* Na<sub>2</sub>TeBr<sub>6</sub> (R-3, #148): rev-vdW-DF2 density 3.88 g/cm3, E<sub>compound</sub> − E<sub>competing</sub> phases -10 meV per atom
* AgAlSeS (I212121), (101) surface, atoms: as cut: r2SCAN+rVV10 ionisation potential from a semi-local functional 5.33 eV, electron affinity (semilocal DFT) 3.25 eV
* KInClF<sub>3</sub> (Cmcm, #63): hybrid DFT (HSE06) theoretical minimum direct energy gap 5.73 eV
* CaAcTeI<sub>3</sub> (P2<sub>1</sub>/m, #11): r2SCAN+rVV10 theoretical minimum direct energy gap 2.00 eV